Calculated properties

r2SCAN predicts that Pb2HgSnTe4 (P2/m) has an E_form of -0.31 eV per atom.
mBEEF predicts that Hg2SiTe4 (I-42m) has an E_form of -0.19 eV per atom.
PBEsol gives CuIn2S4 (I-4) an E_form of -0.42 eV per atom.
PBEsol gives PbMgSe2 (C2/m) an E_form of -0.85 eV per atom.
HSE06 gives In3BSb4 (Amm2) (remark: doubtful: it includes the strain energy of another functional's geometry) an E_form of 0.12 eV per atom.
HSE06 gives Pd6Co (C2/m) an E_form of -0.22 eV per atom.
HSE06+D3(BJ) gives C6H14N2Te10 (P-1) an E_form of 0.28 eV per atom.
PBEsol predicts that Mg2Au2Ga (P4/mbm) has an E_form of -0.45 eV per atom.
r2SCAN predicts that Nb4Ru5Cu (C2/m) has an E_form of -0.22 eV per atom.
r2SCAN+D3(BJ) gives GeCl2F3I (Cmce) an E_form of -1.52 eV per atom.
r2SCAN+D3(BJ) gives AlSnO3 (P-31m) an E_form of -2.44 eV per atom.
AM05 gives TaWCo3Cu (R3m) (remark: doubtful: it includes the strain energy of another functional's geometry) an E_form of 0.01 eV per atom.
HSE06 predicts that Ir5NiGe4 (Pm) has an E_form of -0.11 eV per atom.
PBEsol gives La2Mn4RhB4 (Fmmm) an E_form of -0.36 eV per atom.
LDA gives SrMg5Pb2O (Cm) (remark: doubtful: it includes the strain energy of another functional's geometry) an E_form of -0.71 eV per atom.
RPA@r2SCAN gives Nb2Cr3Mo (R-3m) an E_form of -0.01 eV per atom.
vdW-DF gives Ba2AuS2Br (R-3m) (remark: doubtful: it includes the strain energy of another functional's geometry) an E_form of -1.86 eV per atom.
HSE06 predicts that HfSn2SiO8 (Pmm2) has an E_form of -2.36 eV per atom.
WC gives Na2TcF6 (P-3m1) an E_form of -2.42 eV per atom.
HSE06 predicts that ordered ZnGa1.5Al0.5In (Immm) has an E_form of 0.10 eV per atom.
MS-PBEl predicts that Sr2CoPd3Zn4 (P-4m2) (remark: doubtful: it includes the strain energy of another functional's geometry) has an E_form of -0.35 eV per atom.
rVV10 predicts that Hf2ScN (P63/mmc) (remark: doubtful: it includes the strain energy of another functional's geometry) has an E_form of -0.87 eV per atom.
r2SCAN gives Ba3Nb2TiO9 (P-3m1) an E_form of -3.28 eV per atom.
HSE06 predicts that Lu2SnSe (R-3m) has an E_form of -1.24 eV per atom.
rev-vdW-DF2 predicts that ordered ZrSnS2.5Se1.5 (P3m1) has an E_form of -1.01 eV per atom.
optB86b-vdW gives Pb2VO4 (I4/mmm) (remark: doubtful: it includes the strain energy of another functional's geometry) an E_form of -1.82 eV per atom.
PBEsol predicts that Mg4NiRhRu2Sb4 (I222) has an E_form of -0.36 eV per atom.
WC predicts that PdIn2Br4Cl2 (I4/mmm) (remark: doubtful: it includes the strain energy of another functional's geometry) has an E_form of -0.59 eV per atom.
AM05 gives LiRuO3 (R3c) (remark: doubtful: it includes the strain energy of another functional's geometry) an E_form of -1.35 eV per atom.
r2SCAN+D3(BJ) gives MgAl2SnO6 (P-3m1) an E_form of -2.71 eV per atom.
PBEsol predicts that V5CoSi2 (P-4m2) has an E_form of -0.55 eV per atom.
HSE06 gives Pd2AgSn (P4/mmm) (remark: doubtful: it includes the strain energy of another functional's geometry) an E_form of -0.47 eV per atom.